First-principles data

compound; space group; system; theory; remark; result
beta-Si3N4; P63/m; interstitial Ti, charge +1, spin 3/2, about S6 symmetry, nucleus: Si with 4 N at 1.72 to 1.76 Å, 3.47 Å from the atom with the most spin, mean of 6 alike; DD-PBE0 on HSE06 geometries; the isotropic part lacks core polarization; "Si-29 contact hyperfine constant -6.42 MHz; b(²⁹Si) (A∥ = a + 2b) -0.35 MHz"
In-substituted wurtzite Al0.67Sc0.33N (4.17% cation-site substitution); -; cell and ions relaxed to zero stress, single Al30Sc16In2N48 SQS cell; r²SCAN+rVV10; this method missed its lab check; thickness-mode electromechanical coupling coefficient kt² 20.6 %
gas-phase dissociative electron attachment e⁻ + Me2SO2 → CH3SO2CH2⁻ + H; -; parent molecule: dimethyl sulfone; r²SCAN-D4//ωB97X-D3(BJ); not checked against measurements; thermodynamic threshold energy at 0 K 2.31 eV
Ag ad-cluster of 6 atoms on a freestanding MoS2 sheet one layer thick, lacking one in 16 of its top S atoms; -; lowest-energy 3D or upright configuration; r²SCAN+rVV10; -; "minimum Ag-Ag interatomic distance in the cluster 2.67 Å; d_min to surface S 2.51 Å; cluster net charge from Bader analysis 0.78 e; Σm_Hirshfeld over the cluster atoms (spin only) 0.1 μ_B; binding energy of the cluster to the surface, relative to the free cluster in the same frozen geometry (positive if bound) 4.38 eV"